Computed values

Within r2SCAN meta-GGA, BaN5Zr4 (C2/m) is found to have an E_form of -1.62 eV atom⁻¹.
Within r2SCAN meta-GGA, Ga12O17 (P63/mmc) is found to have a magnetization M of 0.00 μB/atom.
Within r2SCAN+rVV10, As2Ir2Sr (I4/mmm) is found to have a magnetization M of 0.00 μB/atom.
Cd2AuAlS4 (I-42m) was studied in r2SCAN meta-GGA, where its theoretical density equals 5.20 g/cc, its decomposition energy (negative if stable) equals 70 meV/atom and its atomization energy per atom equals 3.39 eV atom⁻¹.